silicon solute at the Σ9 (221)[1-10] coincidence-site-lattice symmetric tilt boundary in bcc tungsten, replacing W at the most open boundary site, coverage of one solute atom per 0.90 nm²
functional: r2SCAN
remark: this method missed its lab check
segregation energy from a substitutional site in bulk W (negative if bound): 0.01 eV